Relaxed structures from a DFT study of a Ge vacancy near the interface of HfO2 on Ge(001)

They can include metastable forms and reference structures, such as a clean host or a free molecule. Learned potentials proposed many of the starting structures, and made any amorphous part.

A periodic cell (Ge87H4Hf37O86, charge +4), relaxed in r2SCAN:
214
Lattice="11.3521 0 0 0 11.3521 0 -0.0988 -0.4446 27.7928" pbc="T T T"
Ge 0.341 2.405 0.48
Ge 8.167 5.481 0.543
Ge 5.882 7.898 0.53
Ge 11.097 8.717 0.489
Ge 2.642 0.042 0.638
Ge 5.115 3.167 0.648
Ge 3.31 4.937 0.594
Ge 8.8 11.243 0.698
Ge 9.813 6.982 1.711
Ge 7.077 9.749 1.726
Ge 1.453 4.068 1.911
Ge 4.182 6.83 1.918
Ge 4.196 1.344 1.962
Ge 6.925 4.038 2.033
Ge 1.301 9.855 1.992
Ge 10.085 1.354 2.084
Ge 11.279 5.551 3.161
Ge 5.65 11.171 3.208
Ge 2.767 8.344 3.266
Ge 8.462 8.371 3.261
Ge 2.753 2.65 3.44
Ge 8.475 2.69 3.361
Ge 5.612 5.538 3.448
Ge -0.009 11.208 3.526
Ge 7.054 1.202 4.708
Ge 9.898 4.169 4.71
Ge 1.347 6.901 4.676
Ge 4.215 9.781 4.679
Ge 4.188 4.084 4.808
Ge 7.05 6.997 4.759
Ge 9.842 9.751 4.772
Ge 1.399 1.274 4.899
Ge 5.638 2.637 6.14
Ge 8.464 5.559 6.143
Ge 11.3 8.322 6.113
Ge 11.277 2.725 6.186
Ge 2.747 5.5 6.164
Ge 5.604 8.385 6.154
Ge 2.842 11.175 6.2
Ge 8.438 11.18 6.175
Ge 7.044 4.098 7.532
Ge 1.358 9.74 7.537
Ge 4.248 1.255 7.621
Ge 9.857 1.276 7.575
Ge 1.378 4.074 7.633
Ge 4.16 6.949 7.55
Ge 9.894 6.946 7.571
Ge 7.01 9.802 7.597
Ge 5.58 5.498 8.927
Ge 11.303 11.174 8.944
Ge 8.46 2.717 8.981
Ge 11.272 5.503 8.979
Ge 2.743 8.354 8.982
Ge 8.455 8.362 8.961
Ge 2.798 2.62 9.065
Ge 5.627 11.197 9.056
Ge 7.021 6.926 10.304
Ge 7.062 1.314 10.412
Ge 4.181 4.14 10.44
Ge 9.911 4.093 10.424
Ge 1.329 6.928 10.414
Ge 4.168 9.738 10.408
Ge 9.856 9.835 10.42
Ge 1.363 1.119 10.46
Ge 8.461 5.588 11.725
Ge 11.05 8.163 11.742
Ge 5.598 8.294 11.723
Ge 0.034 2.65 11.795
Ge 5.637 2.719 11.809
Ge 8.484 -0.075 11.859
Ge 2.702 5.539 11.867
Ge 2.81 11.075 11.963
Ge 6.939 9.85 13.058
Ge 4.165 1.339 13.192
Ge 7.128 4.115 13.161
Ge 4.064 7.05 13.208
Ge 9.927 1.367 13.286
Ge 1.299 4.128 13.3
O 2.074 10.042 13.342
Ge 9.79 6.929 13.427
Ge 5.72 5.68 14.387
Ge 5.455 -0.214 14.48
Ge 10.771 5.013 14.544
Ge 8.059 8.336 14.546
Ge 2.991 8.923 14.474
Ge 8.995 3.296 14.571
Ge 2.663 2.583 14.651
O 6.615 7.234 14.8
Ge 0.133 0.342 14.972
O 4.242 10.014 15.286
O 1.509 1.365 15.464
H 6.312 0.39 15.601
O 1.98 8.353 15.766
H 11.184 5.31 15.976
O 3.525 2.822 16.15
O 5.776 5.247 16.119
O 7.849 8.839 16.234
O 11.029 10.612 16.179
O 8.552 3.047 16.251
O 3.12 5.61 16.273
O 8.342 5.995 16.681
Hf 6.466 7.208 16.949
O 4.622 8.007 17.22
Hf 2.205 7.011 17.319
O 2.3 10.735 17.391
O 4.453 0.724 17.483
O 5.799 3.059 17.543
Hf 7.474 4.233 17.482
Hf 4.06 4.387 17.539
O 8.346 0.496 17.572
Hf 4.242 9.991 17.63
Hf 2.495 1.415 17.702
O 0.387 6.087 17.75
O 6.264 10.343 17.845
O 10.195 8.665 17.864
O 0.404 1.084 18.143
Hf 6.402 1.171 18.054
O 2.155 3.436 18.078
Hf 9.754 6.732 18.133
Hf 8.341 9.836 18.085
Hf 0.486 10.108 18.147
O 5.893 5.73 18.439
O 7.728 7.771 18.568
Hf 9.839 1.527 18.663
O 2.958 5.767 18.812
O 1.837 8.508 18.768
O 7.996 2.677 18.937
O 10.468 3.582 18.865
O 8.376 5.237 19.017
Hf 0.872 4.464 19.173
O 9.981 10.779 19.19
O 4.127 9.958 19.637
O 2.878 1.264 19.737
O 4.303 3.768 19.832
O 5.826 0.919 19.931
Hf 6.876 6.488 20.023
O 10.249 6.588 20.03
O 7.704 10.193 20.035
O 1.08 10.617 19.993
Hf 9.034 3.932 20.491
O 6.037 8.188 20.598
O 9.983 1.702 20.711
O 1.188 3.045 20.687
Hf 2.487 9.182 20.727
Hf 3.449 5.472 20.779
Hf 5.816 10.273 20.835
Hf 4.456 2.094 20.867
O 1.298 5.584 20.882
Hf 1.255 1.031 21.094
Hf 9.367 10.422 21.19
O 3.398 7.397 21.253
O 7.875 5.394 21.38
O 5.386 5.781 21.494
O 10.477 4.462 21.776
Hf 10.928 6.769 21.889
O 9.433 8.58 21.914
O 0.872 8.378 21.962
O 8.069 3.044 22.131
O 4.186 9.564 22.108
O 2.064 10.794 22.166
O 10.933 -0.204 22.28
O 3.049 1.71 22.308
O 5.408 0.377 22.393
Hf 5.126 7.757 22.44
O 8.29 0.214 22.465
O 5.288 3.094 22.54
Hf 0.981 4.06 22.509
O 3.023 4.423 22.453
Hf 9.577 1.827 22.824
Hf 6.718 4.508 22.805
O 6.74 9.324 22.753
O 0.368 2.062 23.088
Hf 3.644 -0.121 23.434
O 9.56 6.488 23.412
O 6.77 6.774 23.373
Hf 0.661 9.789 23.437
O 0.765 5.877 23.47
Hf 8.359 8.19 23.713
Hf 3.768 3.285 23.933
Hf 6.748 -0.188 23.96
O 2.498 9.718 24.314
O 9.615 3.382 24.417
O 4.587 7.482 24.358
O 10.389 8.996 24.427
O 1.728 3.693 24.537
O 9.611 0.922 24.67
O 4.87 4.742 24.68
O 7.376 4.656 24.691
O 2.986 1.427 24.821
O 5.01 10.487 24.771
O 7.04 1.594 24.902
O 8.061 9.908 24.934
O 0.433 -0.212 25.072
Hf 0.98 1.738 25.096
Hf 9.327 5.388 25.076
Hf 6.09 6.314 25.311
Hf 1.432 5.706 25.429
O 8.116 7.044 25.5
Hf 9.861 10.52 25.641
Hf 3.641 8.789 25.681
Hf 8.607 2.295 25.843
O 2.192 7.455 25.865
O 10.993 5.67 26.136
O 11.019 2.312 26.619
O 5.258 7.791 26.681
O 2.617 4.735 26.779
O 8.65 4.101 26.943
O 8.654 0.478 27.02
H 5.487 2.311 27.035
H 0.329 7.908 26.977
O 3.332 9.944 27.272
O 1.495 0.832 27.584
O 6.696 6.002 27.596
O 9.915 9.663 27.615

A periodic cell (Ge87H4Hf37O86, charge +4), relaxed in r2SCAN:
214
Lattice="11.3521 0 0 0 11.3521 0 -0.0988 -0.4446 27.7928" pbc="T T T"
Ge 0.321 2.395 0.471
Ge 8.146 5.468 0.536
Ge 5.862 7.886 0.522
Ge 11.071 8.704 0.473
Ge 2.618 0.022 0.639
Ge 5.086 3.155 0.637
Ge 3.287 4.925 0.588
Ge 8.779 11.239 0.681
Ge 9.783 6.975 1.704
Ge 7.054 9.742 1.714
Ge 1.428 4.058 1.909
Ge 4.156 6.82 1.911
Ge 4.166 1.336 1.957
Ge 6.895 4.028 2.025
Ge 1.263 9.836 1.987
Ge 10.059 1.345 2.078
Ge 11.245 5.54 3.161
Ge 5.621 11.16 3.204
Ge 2.735 8.332 3.264
Ge 8.43 8.361 3.262
Ge 2.724 2.636 3.445
Ge 8.445 2.678 3.36
Ge 5.577 5.524 3.449
Ge 11.308 11.19 3.526
Ge 7.016 1.197 4.702
Ge 9.859 4.162 4.704
Ge 1.304 6.899 4.674
Ge 4.177 9.776 4.667
Ge 4.144 4.084 4.813
Ge 7.01 6.989 4.754
Ge 9.794 9.745 4.777
Ge 1.363 1.257 4.89
Ge 11.26 8.32 6.141
Ge 5.604 2.633 6.156
Ge 11.243 2.707 6.187
Ge 2.695 5.501 6.186
Ge 8.435 5.556 6.156
Ge 5.556 8.382 6.167
Ge 2.806 11.156 6.216
Ge 8.379 11.171 6.205
Ge 7.004 4.102 7.535
Ge 4.203 1.253 7.623
Ge 9.82 1.265 7.569
Ge 1.304 4.079 7.632
Ge 9.836 6.95 7.584
Ge 4.101 6.966 7.558
Ge 1.32 9.743 7.555
Ge 6.939 9.785 7.619
Ge 5.542 5.52 8.943
Ge 8.425 2.706 8.995
Ge 11.24 5.516 9.025
Ge 2.645 8.303 9.048
Ge 8.432 8.4 9.019
Ge 11.219 11.141 8.986
Ge 2.759 2.641 9.08
Ge 5.548 11.189 9.128
Ge 6.968 6.947 10.314
Ge 1.274 1.174 10.429
Ge 7.056 1.282 10.42
Ge 9.832 4.114 10.429
Ge 4.138 4.175 10.443
Ge 1.12 7.009 10.481
Ge 4.036 9.734 10.465
Ge 9.891 9.716 10.477
Ge -0.027 2.685 11.822
Ge 5.636 2.741 11.802
Ge 2.627 5.604 11.847
Ge 8.403 5.623 11.786
Ge 5.575 8.35 11.769
Ge 8.547 -0.085 11.874
Ge 2.688 -0.159 12.029
Ge 0.079 8.586 12.12
Ge 6.971 9.875 13.066
Ge 4.188 1.374 13.165
Ge 7.128 4.085 13.177
Ge 9.853 6.992 13.236
Ge 4.007 7.109 13.206
Ge 1.273 4.17 13.286
Ge 10.064 1.253 13.36
O 1.978 10.475 13.769
Ge 5.692 5.683 14.383
Ge 5.474 -0.189 14.49
Ge 10.7 5.068 14.498
Ge 8.098 8.289 14.538
Ge 9.035 3.221 14.563
Ge 2.947 9.018 14.56
Ge 2.685 2.625 14.663
Ge 0.516 0.091 14.771
O 6.624 7.218 14.776
O 4.293 10.031 15.315
O 1.585 1.391 15.456
H 6.312 0.469 15.594
O 1.99 8.378 15.844
H 11.138 5.35 15.927
O 3.577 2.865 16.138
O 5.78 5.253 16.116
O 11.255 10.514 16.061
O 7.846 8.832 16.213
O 8.586 3.047 16.255
O 3.138 5.628 16.28
O 8.35 5.999 16.672
Hf 6.482 7.207 16.932
O 4.658 8.022 17.226
Hf 2.197 6.997 17.347
O 2.351 10.737 17.396
O 8.37 0.494 17.546
O 4.48 0.745 17.481
O 5.826 3.069 17.54
Hf 7.502 4.235 17.466
Hf 4.094 4.404 17.54
Hf 4.278 9.999 17.645
Hf 2.519 1.42 17.669
O 0.391 6.071 17.764
O 10.202 8.673 17.806
O 6.291 10.364 17.834
O 0.42 1.064 18.108
Hf 6.431 1.183 18.056
O 2.177 3.434 18.065
Hf 9.765 6.745 18.116
Hf 8.351 9.834 18.066
Hf 0.503 10.112 18.082
O 5.911 5.731 18.437
Hf 9.863 1.516 18.626
O 7.741 7.774 18.557
O 2.974 5.765 18.818
O 1.844 8.508 18.772
O 8.008 2.666 18.927
O 10.481 3.564 18.856
O 8.406 5.232 19.007
Hf 0.885 4.441 19.163
O 9.999 10.766 19.157
O 4.149 9.962 19.647
O 2.889 1.267 19.723
O 4.315 3.77 19.828
O 5.845 0.92 19.933
Hf 6.895 6.49 20.012
O 10.236 6.664 20.02
O 7.718 10.192 20.022
O 1.093 10.62 19.967
Hf 9.032 3.904 20.473
O 6.054 8.187 20.599
O 9.988 1.679 20.691
O 1.194 3.038 20.68
Hf 2.485 9.186 20.712
Hf 3.455 5.471 20.78
Hf 5.836 10.275 20.843
Hf 4.462 2.091 20.853
O 1.296 5.582 20.866
Hf 1.271 1.019 21.067
O 3.401 7.397 21.246
Hf 9.386 10.424 21.164
O 7.877 5.374 21.362
O 5.393 5.78 21.487
O 10.478 4.474 21.739
Hf 10.924 6.775 21.87
O 9.435 8.593 21.918
O 0.875 8.378 21.954
O 8.074 3.029 22.123
O 4.191 9.563 22.109
O 2.062 10.791 22.159
O 10.934 -0.205 22.281
O 3.059 1.703 22.299
O 5.415 0.376 22.395
O 3.016 4.42 22.448
Hf 5.128 7.755 22.43
O 8.293 0.198 22.451
O 5.288 3.095 22.533
Hf 0.974 4.061 22.494
Hf 9.578 1.806 22.806
Hf 6.722 4.501 22.791
O 6.738 9.321 22.756
O 0.363 2.065 23.076
Hf 3.645 -0.125 23.424
O 9.554 6.487 23.397
O 6.771 6.768 23.365
Hf 0.659 9.785 23.43
O 0.757 5.874 23.461
Hf 8.358 8.192 23.705
Hf 3.764 3.279 23.921
Hf 6.746 -0.191 23.958
O 2.495 9.718 24.311
O 9.618 3.38 24.406
O 4.587 7.481 24.352
O 10.392 8.99 24.429
O 1.722 3.693 24.526
O 9.606 0.918 24.66
O 7.374 4.648 24.681
O 4.86 4.736 24.684
O 2.973 1.426 24.811
O 5.007 10.488 24.773
O 7.033 1.593 24.895
O 8.062 9.905 24.932
O 0.431 -0.213 25.066
Hf 0.967 1.742 25.073
Hf 9.324 5.388 25.058
Hf 6.085 6.308 25.299
Hf 1.423 5.701 25.416
O 8.112 7.037 25.496
Hf 9.861 10.518 25.633
Hf 3.635 8.784 25.672
Hf 8.602 2.299 25.825
O 2.189 7.447 25.857
O 10.985 5.666 26.127
O 11.01 2.306 26.611
O 5.25 7.786 26.675
O 2.592 4.722 26.778
O 8.639 4.093 26.943
O 8.645 0.478 27.011
H 5.457 2.301 27.024
H 0.297 7.884 26.962
O 3.317 9.925 27.28
O 1.471 0.812 27.595
O 6.676 5.991 27.593
O 9.895 9.655 27.608

A periodic cell (Ge87H4Hf37O86, charge +4), relaxed in r2SCAN:
214
Lattice="11.3521 0 0 0 11.3521 0 -0.0988 -0.4446 27.7928" pbc="T T T"
Ge 0.335 2.401 0.48
Ge 8.162 5.477 0.542
Ge 5.875 7.894 0.528
Ge 11.09 8.714 0.495
Ge 2.634 0.033 0.647
Ge 3.3 4.939 0.592
Ge 5.105 3.168 0.65
Ge 8.794 11.244 0.693
Ge 9.801 6.983 1.715
Ge 7.066 9.751 1.723
Ge 1.442 4.07 1.909
Ge 4.171 6.832 1.919
Ge 4.185 1.344 1.965
Ge 6.914 4.04 2.037
Ge 1.286 9.853 2.005
Ge 10.073 1.356 2.086
Ge 11.267 5.551 3.163
Ge 5.64 11.173 3.211
Ge 2.755 8.344 3.272
Ge 8.446 8.373 3.264
Ge 2.741 2.653 3.441
Ge 8.461 2.689 3.365
Ge 5.597 5.54 3.45
Ge 11.325 11.21 3.535
Ge 7.038 1.205 4.715
Ge 9.883 4.17 4.711
Ge 1.33 6.905 4.681
Ge 4.201 9.787 4.684
Ge 4.171 4.09 4.815
Ge 7.033 7.002 4.763
Ge 9.815 9.755 4.784
Ge 1.387 1.278 4.902
Ge 5.623 2.643 6.146
Ge 8.447 5.562 6.142
Ge 11.281 8.327 6.118
Ge 11.263 2.724 6.185
Ge 2.729 5.511 6.17
Ge 5.585 8.391 6.16
Ge 2.829 11.181 6.208
Ge 8.408 11.183 6.195
Ge 7.029 4.104 7.537
Ge 1.341 9.747 7.54
Ge 4.235 1.263 7.634
Ge 9.843 1.28 7.578
Ge 1.355 4.084 7.632
Ge 4.142 6.963 7.562
Ge 9.868 6.951 7.575
Ge 6.967 9.806 7.626
Ge 5.566 5.511 8.93
Ge 11.285 11.173 8.949
Ge 8.446 2.719 8.98
Ge 11.237 5.498 8.978
Ge 2.709 8.359 8.997
Ge 8.43 8.366 8.97
Ge 5.585 -0.143 9.103
Ge 2.792 2.648 9.06
Ge 6.992 6.935 10.323
Ge 1.319 1.178 10.439
Ge 7.073 1.311 10.425
Ge 9.877 4.102 10.437
Ge 4.176 4.16 10.449
Ge 1.295 6.921 10.413
Ge 9.831 9.837 10.424
Ge 4.088 9.747 10.469
Ge 8.428 5.589 11.745
Ge 10.993 8.132 11.724
Ge 5.583 8.33 11.738
Ge -0.004 2.667 11.805
Ge 5.656 2.739 11.793
Ge 8.52 -0.046 11.886
Ge 2.677 5.55 11.874
Ge 2.731 -0.165 11.998
Ge 6.957 9.867 13.057
Ge 4.197 1.374 13.186
Ge 7.145 4.084 13.193
Ge 4.036 7.087 13.197
Ge 10.076 1.251 13.348
Ge 1.297 4.123 13.305
Ge 9.779 6.91 13.442
O 1.879 10.319 13.629
Ge 5.702 5.677 14.388
Ge 5.463 -0.205 14.473
Ge 10.759 4.982 14.546
Ge 8.051 8.331 14.542
Ge 2.942 8.981 14.531
Ge 2.695 2.594 14.643
Ge 9.043 3.196 14.575
Ge 0.509 0.048 14.742
O 6.605 7.23 14.787
O 4.241 10.036 15.291
O 1.618 1.313 15.41
H 6.305 0.416 15.594
O 1.977 8.345 15.811
H 11.172 5.299 15.973
O 11.256 10.472 16.034
O 3.551 2.844 16.144
O 5.777 5.247 16.12
O 7.835 8.837 16.225
O 8.581 3.034 16.263
O 3.128 5.616 16.279
O 8.345 5.994 16.672
Hf 6.471 7.202 16.943
O 4.646 8.018 17.216
Hf 2.189 6.991 17.343
O 2.34 10.725 17.398
O 8.359 0.488 17.547
O 4.471 0.734 17.476
O 5.816 3.062 17.536
Hf 7.493 4.23 17.471
Hf 4.074 4.387 17.538
Hf 4.267 9.994 17.642
Hf 2.507 1.409 17.66
O 0.38 6.068 17.762
O 10.192 8.671 17.811
O 6.28 10.354 17.846
O 0.4 1.054 18.072
Hf 6.419 1.176 18.054
O 2.159 3.424 18.066
Hf 9.755 6.742 18.123
Hf 8.342 9.831 18.079
Hf 0.49 10.109 18.081
O 5.904 5.728 18.44
Hf 9.852 1.513 18.626
O 7.734 7.768 18.562
O 2.961 5.757 18.814
O 1.832 8.503 18.766
O 7.998 2.661 18.929
O 10.472 3.558 18.858
O 8.397 5.227 19.011
Hf 0.875 4.435 19.169
O 9.991 10.766 19.158
O 4.14 9.955 19.643
O 2.878 1.265 19.714
O 4.305 3.768 19.822
O 5.833 0.915 19.93
Hf 6.887 6.483 20.02
O 10.23 6.659 20.024
O 7.715 10.192 20.032
O 1.084 10.621 19.965
Hf 9.024 3.897 20.48
O 6.051 8.183 20.602
O 9.982 1.674 20.693
O 1.188 3.034 20.683
Hf 2.478 9.182 20.711
Hf 4.452 2.088 20.847
Hf 3.449 5.47 20.778
Hf 5.828 10.27 20.843
O 1.291 5.58 20.869
Hf 1.268 1.015 21.076
O 3.397 7.395 21.243
Hf 9.388 10.427 21.17
O 7.868 5.365 21.369
O 5.385 5.776 21.491
O 10.474 4.47 21.74
Hf 10.923 6.775 21.874
O 9.436 8.595 21.92
O 0.874 8.375 21.956
O 8.071 3.025 22.133
O 4.189 9.56 22.107
O 2.064 10.784 22.157
O 10.939 -0.206 22.285
O 3.053 1.696 22.294
O 5.416 0.371 22.395
O 3.012 4.412 22.442
Hf 5.124 7.752 22.435
O 8.298 0.197 22.461
O 5.284 3.086 22.526
Hf 0.97 4.06 22.5
Hf 9.579 1.807 22.816
Hf 6.713 4.496 22.803
O 6.737 9.319 22.759
O 0.364 2.064 23.078
Hf 3.647 -0.128 23.425
O 9.554 6.488 23.398
O 6.771 6.767 23.367
Hf 0.662 9.781 23.436
O 0.756 5.872 23.464
Hf 8.358 8.193 23.707
Hf 3.763 3.277 23.918
Hf 6.748 -0.192 23.961
O 2.5 9.714 24.31
O 9.626 3.382 24.411
O 4.588 7.48 24.356
O 10.393 8.989 24.432
O 1.725 3.692 24.53
O 9.624 0.922 24.669
O 7.38 4.649 24.688
O 4.875 4.735 24.658
O 2.975 1.425 24.807
O 5.008 10.488 24.775
O 7.05 1.592 24.895
O 8.066 9.908 24.934
O 0.439 -0.219 25.072
Hf 0.967 1.739 25.078
Hf 9.328 5.39 25.063
Hf 6.09 6.31 25.302
Hf 1.428 5.704 25.421
O 8.114 7.042 25.495
Hf 9.867 10.517 25.641
Hf 3.639 8.786 25.68
Hf 8.615 2.299 25.836
O 2.187 7.453 25.856
O 10.99 5.67 26.131
O 11.019 2.309 26.617
O 5.254 7.785 26.678
O 2.618 4.736 26.773
O 8.649 4.099 26.945
O 8.656 0.478 27.017
H 5.479 2.314 27.038
H 0.331 7.9 26.988
O 3.32 9.931 27.28
O 1.482 0.817 27.6
O 6.691 5.999 27.596
O 9.911 9.66 27.617

A periodic cell (Ge87H4Hf37O86, charge +3, net moment 1 μB), relaxed in r2SCAN:
214
Lattice="11.3521 0 0 0 11.3521 0 -0.0988 -0.4446 27.7928" pbc="T T T"
Ge 0.32 2.403 0.478
Ge 8.146 5.476 0.54
Ge 5.862 7.893 0.528
Ge 11.074 8.713 0.493
Ge 2.618 0.036 0.641
Ge 3.283 4.939 0.602
Ge 5.086 3.169 0.651
Ge 8.78 11.243 0.692
Ge 9.785 6.982 1.716
Ge 7.053 9.749 1.726
Ge 1.425 4.068 1.917
Ge 4.156 6.833 1.921
Ge 4.169 1.343 1.965
Ge 6.898 4.039 2.035
Ge 1.269 9.853 2
Ge 10.059 1.354 2.086
Ge 11.249 5.551 3.171
Ge 5.622 11.171 3.214
Ge 2.737 8.347 3.275
Ge 8.434 8.372 3.27
Ge 2.724 2.646 3.447
Ge 8.446 2.689 3.367
Ge 5.583 5.539 3.454
Ge 11.311 11.206 3.536
Ge 7.023 1.204 4.718
Ge 9.866 4.168 4.718
Ge 1.311 6.908 4.688
Ge 4.182 9.786 4.687
Ge 4.153 4.089 4.819
Ge 7.018 6.999 4.768
Ge 9.801 9.754 4.793
Ge 1.37 1.271 4.907
Ge 11.264 8.327 6.135
Ge 5.608 2.644 6.151
Ge 11.249 2.72 6.19
Ge 2.709 5.508 6.178
Ge 8.437 5.566 6.152
Ge 5.567 8.392 6.162
Ge 2.809 11.174 6.218
Ge 8.388 11.181 6.203
Ge 7.016 4.104 7.544
Ge 4.218 1.263 7.638
Ge 9.828 1.276 7.585
Ge 1.324 4.087 7.641
Ge 4.123 6.965 7.563
Ge 9.848 6.951 7.593
Ge 1.326 9.746 7.562
Ge 6.95 9.794 7.633
Ge 5.551 5.517 8.933
Ge 8.437 2.722 8.989
Ge 11.238 5.518 9
Ge 2.686 8.335 9.015
Ge 8.422 8.385 8.989
Ge 11.245 11.159 8.967
Ge 5.568 -0.145 9.105
Ge 2.771 2.65 9.062
Ge 6.98 6.936 10.324
Ge 1.293 1.178 10.435
Ge 7.064 1.305 10.427
Ge 9.857 4.117 10.442
Ge 4.161 4.162 10.449
Ge 1.241 6.948 10.441
Ge 4.07 9.741 10.469
Ge 9.846 9.78 10.451
Ge 5.579 8.342 11.743
Ge -0.016 2.678 11.805
Ge 5.641 2.734 11.79
Ge 8.409 5.602 11.763
Ge 8.525 -0.062 11.866
Ge 2.656 5.564 11.854
Ge 11.22 8.355 11.908
Ge 2.712 -0.16 11.993
Ge 6.971 9.862 13.068
Ge 4.186 1.373 13.181
Ge 7.131 4.08 13.177
Ge 4.024 7.091 13.189
Ge 10.066 1.251 13.341
Ge 1.287 4.139 13.303
Ge 9.796 6.934 13.346
O 1.905 10.377 13.687
Ge 5.697 5.677 14.377
Ge 5.466 -0.203 14.464
Ge 10.733 5.022 14.513
Ge 8.08 8.305 14.53
Ge 2.939 8.994 14.532
Ge 2.688 2.606 14.639
Ge 9.041 3.208 14.559
Ge 0.512 0.062 14.742
O 6.609 7.225 14.784
O 4.255 10.033 15.3
O 1.607 1.338 15.432
H 6.294 0.44 15.587
O 1.987 8.36 15.83
H 11.147 5.296 15.949
O 11.258 10.495 16.047
O 3.552 2.852 16.144
O 5.776 5.248 16.117
O 7.837 8.83 16.22
O 8.584 3.043 16.256
O 3.128 5.62 16.28
O 8.343 5.998 16.674
Hf 6.475 7.203 16.928
O 4.647 8.016 17.224
Hf 2.191 6.994 17.341
O 2.341 10.73 17.402
O 8.359 0.487 17.541
O 4.471 0.737 17.476
O 5.817 3.063 17.535
Hf 7.494 4.231 17.457
Hf 4.079 4.391 17.532
Hf 2.508 1.416 17.641
Hf 4.267 9.995 17.628
O 0.383 6.07 17.767
O 10.194 8.667 17.808
O 6.279 10.354 17.845
Hf 6.42 1.176 18.044
O 0.405 1.061 18.089
O 2.163 3.426 18.072
Hf 9.757 6.739 18.116
Hf 8.341 9.827 18.064
Hf 0.49 10.111 18.072
O 5.901 5.728 18.438
Hf 9.851 1.513 18.619
O 7.736 7.768 18.561
O 2.962 5.757 18.817
O 1.829 8.502 18.77
O 7.999 2.66 18.925
O 10.474 3.559 18.857
O 8.397 5.224 19.004
Hf 0.877 4.44 19.165
O 9.99 10.765 19.151
O 4.136 9.956 19.637
O 2.881 1.267 19.713
O 4.309 3.768 19.827
O 5.836 0.917 19.923
Hf 6.886 6.485 20.008
O 10.227 6.654 20.022
O 7.713 10.189 20.024
O 1.082 10.619 19.962
Hf 9.024 3.896 20.471
O 6.045 8.183 20.593
O 9.978 1.673 20.688
O 1.186 3.036 20.683
Hf 2.476 9.183 20.703
Hf 4.454 2.086 20.844
Hf 3.448 5.469 20.777
Hf 5.825 10.27 20.828
O 1.288 5.58 20.869
Hf 1.273 1.016 21.059
O 3.394 7.395 21.243
Hf 9.384 10.429 21.161
O 7.868 5.367 21.359
O 5.384 5.778 21.488
O 10.47 4.464 21.741
Hf 10.921 6.772 21.871
O 9.432 8.597 21.915
O 0.868 8.376 21.955
O 8.067 3.026 22.126
O 4.186 9.562 22.101
O 2.058 10.787 22.152
O 10.93 -0.204 22.283
O 3.053 1.698 22.292
O 5.412 0.373 22.385
O 3.009 4.414 22.444
Hf 5.123 7.754 22.427
O 8.29 0.199 22.45
O 5.282 3.091 22.529
Hf 0.967 4.056 22.5
Hf 9.578 1.808 22.811
Hf 6.715 4.5 22.791
O 6.733 9.319 22.751
O 0.359 2.065 23.088
Hf 3.643 -0.127 23.417
O 9.549 6.486 23.395
O 6.767 6.768 23.361
Hf 0.654 9.786 23.429
O 0.752 5.869 23.461
Hf 8.353 8.192 23.7
Hf 3.761 3.279 23.92
Hf 6.745 -0.189 23.951
O 4.586 7.485 24.35
O 2.492 9.721 24.306
O 9.609 3.38 24.407
O 10.387 8.991 24.428
O 1.723 3.692 24.532
O 9.6 0.916 24.66
O 4.855 4.738 24.677
O 7.366 4.652 24.68
O 2.978 1.425 24.806
O 5.005 10.488 24.765
O 7.031 1.591 24.895
O 8.057 9.905 24.928
O 0.426 -0.214 25.067
Hf 0.971 1.738 25.088
Hf 9.317 5.387 25.061
Hf 6.081 6.313 25.301
Hf 1.421 5.702 25.422
O 8.106 7.041 25.49
Hf 9.855 10.517 25.638
Hf 3.632 8.79 25.675
Hf 8.601 2.295 25.833
O 2.185 7.452 25.845
O 10.98 5.669 26.123
O 11.004 2.309 26.611
O 5.244 7.789 26.676
O 2.589 4.738 26.786
O 8.633 4.098 26.938
O 8.643 0.477 27.011
H 5.456 2.319 27.035
H 0.303 7.894 26.982
O 3.303 9.939 27.267
O 1.475 0.829 27.585
O 6.677 5.998 27.587
O 9.896 9.66 27.61
